Computed values

We ran DFT-PBEsol on Sn2Pb2P2BrCl (P2/m) and found that its average distance from Br to its 6 nearest neighbors is 3.191 angstrom and its average distance from Cl to its 6 nearest neighbors is 3.156 angstrom.